reaction MoO2(acac)2* → MoO2(CH3C(O)CC(CH3)O)(acac)* + H* on Mo(110) precovered with 24.0 B per nm², 1.75 nm² cell, acac: acetylacetonate; optB88-vdW//rev-vdW-DF2 (remark: the same calculation in rev-vdW-DF2 missed its lab check on clean surfaces' barriers; the barrier may be too high, as the path starts above the reactants' lowest state; the search may have missed a lower arrangement of the layer; it binds differently on the clean surface); energy of the transition state less that on the clean surface, both relative to the gas: 4.02 eV
dissociation of adsorbed SiH3N(CH3)2 into adsorbed N(CH3)2 and SiH3 on Si-terminated Mo3Si(110) with 8.9 preadsorbed Cl atoms per nm², lateral cell area: 1.35 nm²; RPBE//rev-vdW-DF2 (remark: the surface itself rearranges; the layer rearranges into a higher form than its reference, and a lower one may exist; it binds differently on the clean surface); energy of the transition state less that on the clean surface, both relative to the gas: 4.04 eV
reaction Co(iPr-dad)2* → Co(iPr-dad)* + iPr-dad* on Si-terminated CoSi2(111) precovered with 6.1 H per nm², 1.49 nm² cell, iPr-dad: 1,4-diisopropyl-1,4-diazabutadiene; RPBE//rev-vdW-DF2 (remark: a structure isn't fully relaxed); energy of the transition state less that on the clean surface, both relative to the gas: 1.52 eV
the reaction SiH3CH3* → SiH2CH3* + H* on Si-terminated C54-TiSi2(111) precovered with 8.8 Br per nm², 1.36 nm² cell; rev-vdW-DF2 (remark: this method missed its lab check on clean surfaces' barriers; the layer has a lower arrangement that the search missed; the surface itself rearranges; the search may have missed a lower arrangement of the layer; may include a further rebuilding of the surface; the layer is metastable; it binds differently on the clean surface; the clean surface's value is doubtful); energy of the transition state less that on the clean surface, both relative to the gas: 1.10 eV
reaction Rh(CH2CHCHCH2)(Cp)* → Rh(CH2CHCCH2)(Cp)* + H* on Rh(211) precovered with 7.9 NH per nm², lateral cell area: 1.78 nm²; r²SCAN+rVV10//rev-vdW-DF2 (remark: the same calculation in rev-vdW-DF2 missed its lab check on clean surfaces' barriers; the slab's lower magnetic state isn't used; it binds differently on the clean surface); energy of the transition state less that on the clean surface, both relative to the gas: 2.55 eV
the reaction MoF5* → MoF4* + F* on Si-terminated tetragonal MoSi2(112) precovered with 14.5 F per nm², 1.24 nm² cell; RPBE//rev-vdW-DF2 (remark: the layer has a lower arrangement that the search missed; the surface itself rearranges; counts from the reactant's rearranged layer; the top may be too high, as its layer is in a higher form than the reactant's; may include a further rebuilding of the surface; it binds differently on the clean surface); energy of the transition state less that on the clean surface, both relative to the gas: 4.76 eV
the reaction Ni(dmap)2* → Ni(CH3N(CH3)CH2C(CH3)O)(dmap)* + H* on Al/Ni-terminated NiAl(110) precovered with 4.9 Al(CH3) per nm², 1.64 nm² cell, dmap: 1-dimethylamino-2-propoxide; RPBE//rev-vdW-DF2 (remark: the barrier may be too high, as the path starts above the reactants' lowest state; the clean surface's cell may differ in width; the top lies below the separated reactants or products); energy of the transition state less that on the clean surface, both relative to the gas: 1.41 eV
Si3H8* → SiH3SiH2* + SiH3* over CoSi(100) terminated by Co and Si, acac precoverage 2.6 nm⁻², 1.56 nm² cell, acac: acetylacetonate; rev-vdW-DF2 (remark: this method missed its lab check on clean surfaces' barriers; the clean surface's cell may differ in width); energy of the transition state less that on the clean surface, both relative to the gas: 2.60 eV